Calculated properties

Crystal  Symmetry  Method  Result
orthorhombic Sc6Ru5Cu  No. 71  r2SCAN meta-GGA  Vzz(Cu) 1.06 ×10²¹ V/m²; ηQ(Cu) 0.13; Cu NQCC (absolute value) 5.64 MHz; highest nuclear quadrupole resonance frequency of copper 2.83 MHz
orthorhombic Ba2V2TeO10  No. 61  r2SCAN meta-GGA  V NQCC (absolute value) 5.12 MHz; highest nuclear quadrupole resonance frequency of vanadium 1.02 MHz; Vzz(Te) -14.9 ×10²¹ V/m²; ηQ(Te) 0.35
tetragonal Hf2TaCo  No. 123  r2SCAN meta-GGA  hyperbolic bandwidth 0.00 eV; mean ε2 over 800–2500 nm (interband only, no Drude term) 38
orthorhombic Lu2O2(CO3)  No. 42  r2SCAN shifted to the HSE06 gap  refractive index in the long-wavelength limit 1.87; electronic part of the relative permittivity (εel) 3.49; RI at 589 nm 1.89; long-wavelength birefringence 0.095; Δn(589 nm) 0.100; Abbe number Vd 57
orthorhombic Ba2Pd2Ge  No. 43  r2SCAN meta-GGA  mean atoms-in-molecules (AIM) charge on Ba 1.17 e; mean atoms-in-molecules (AIM) charge on Pd -0.85 e; mean atoms-in-molecules (AIM) charge on Ge -0.64 e
triclinic C8H9FN6O  No. 2  r2SCAN+rVV10  per-atom electron population of the occupied C(2p) states 2.4; C 2p-band center vs. VBM (occupied states) -5.90 eV; per-atom electron population of the occupied H(1s) states 0.6; H 1s-band center vs. VBM (occupied states) -7.06 eV; per-atom electron population of the occupied O(2p) states 4.7; O 2p-band center vs. VBM (occupied states) -3.00 eV
monoclinic Eu(NH3)2Cl2  No. 12  r2SCAN+rVV10  electron effective mass m* 0.46 m_0
Ba2Cu4InGe3  P-4m2  r2SCAN meta-GGA  resistivity × MFP, worst axis 23.8 ×10⁻¹⁶ Ω m²
tetragonal In3GaTe4  No. 121  r2SCAN+rVV10  mean Bader basin volume V_Bader of In 25.6 Å³; mean Bader basin volume V_Bader of Ga 17.0 Å³; mean Bader basin volume V_Bader of Te 38.5 Å³
Ir2VGa  I4/mmm  r2SCAN meta-GGA  Ga NQCC (absolute value) 4.69 MHz; highest nuclear quadrupole resonance frequency of gallium 2.34 MHz
tetragonal SrAg2GaGe  No. 107  r2SCAN meta-GGA  elastic constant C11 117 GPa; elastic constant C12 21.1 GPa; elastic constant C13 54.9 GPa; elastic constant C33 104 GPa; elastic constant C44 33.3 GPa; elastic constant C66 20.7 GPa
WGeAs  C2/m  r2SCAN meta-GGA  DOS at the Fermi level (SOC included) 0.11 per eV per atom